## Tl2MoCl6 (space group I4/mmm)
r2SCAN+U results
energy of formation: -1.19 eV per atom

## Ca2CoO4 (space group P21/c)
r2SCAN+U results
volume: 13.1 Å³ per atom

## CsMnVO4 (space group F-43m)
r2SCAN+U results
largest atomic moment: 3.90 μB
magnetisation: 0.00 T
lead of parallel spins over the best other order: -7 meV per magnetic atom

## Fe2NiB (space group Pnma)
DFT-PBE results
volume: 9.7 Å³ per atom

## LuCuSi (space group P63/mmc)
DFT-PBE results
calculated band gap: 0.00 eV

## BeGe(BO3)2 (space group R-3)
DFT-r2SCAN results
net moment: 0.00 μB per atom

## Zr4Re5Tc3 (space group P-6m2)
DFT-r2SCAN results
net moment: 0.00 μB per atom

## NaB2F7 (space group C2/c)
DFT-PBE results
density: 1.89 g/cm³
energy above competing phases: 1 meV/atom
cohesive energy: 5.07 eV/atom

## HgZnSiS4 (space group I-4)
DFT-HSE06 results
calculated least direct gap: 3.19 eV

## tetragonal thallium indium ditelluride
DFT-PBE results
energy of formation: -0.37 eV per atom

## Cu2HgS2 (space group C2)
DFT-r2SCAN results
volume: 19.7 Å³ per atom

## TlCu2Br3 (space group Cmcm)
r2SCAN+rVV10 results
shear modulus: 9 GPa
Young's modulus: 24 GPa